{"formula": "amorphous InGaZnO4", "case": "O atom (bonded to 1 In and 3 Ga; to 1 In and 2 Ga without the defect; 3.44 Å from the defect) at an O vacancy holding one H (charge -1; as H on metal; the missing O was bonded to 1 In, 1 Ga and 2 Zn; nearest metals Ga at 2.0 Å, In at 2.1 Å, Zn at 2.3 Å, Zn at 2.4 Å and In at 3.6 Å)", "xc": "DFT (r2SCAN)", "remark": "not checked against measurements; a learned potential made the glass; it may ionize in a larger cell; metals trap two of the electrons, and in HSE06 such forms are almost never as stable as charge +1; without the cell's charged background, about 0.2 eV higher per unit of positive charge; with the core hole its sign may differ", "initial-state O 1s binding-energy shift (relative to its element's mean in the defect-free film) [eV]": 0.21, "initial-state O 1s binding-energy shift (relative to the same atom without the defect) [eV]": 0.37}